Calculated properties

Task: estimate the DFT-PBEsol result for neutral antisite cobalt on the nickel sublattice in Co$_{4}$NiPt (space group #25) (36-atom supercell).
Answer: mean outward NN displacement Δr around the defect -0.005 Å and largest displacement magnitude among host-lattice atoms 0.011 Å